First-principles data

| crystal | symmetry | functional | result |
|---|---|---|---|
| cubic La6In2NO | Fm-3m | r²SCAN | shear modulus (VRH average) 42.80 GPa; Hill Young's modulus EH 106.5 GPa; C11 129.8 GPa; C12 39.35 GPa; C44 41.26 GPa; νH 0.244 |
| cubic VGaF3 | Pm-3m | HSE | formation energy per atom -2.52 eV atom⁻¹ |